Computed values

C10H10AuClN2S2 (space group C2/c) | r²SCAN+rVV10 | calculated least direct gap with spin-orbit coupling: 2.46 eV
Sb2S3 (space group R-3m) | r²SCAN+rVV10 | calculated least direct gap with spin-orbit coupling: 0.45 eV [experimental value: Sb2S3 (Pnma): smallest direct gap = 1.72 eV (single crystal, direct, optical absorption)]
monoclinic C9H8BrIOSe (space group P21, no. 4) | r²SCAN+rVV10 | calculated least direct gap with spin-orbit coupling: 2.74 eV
CaLaBiTe (space group R3m) | r²SCAN+rVV10 | calculated least direct gap with spin-orbit coupling: 0.79 eV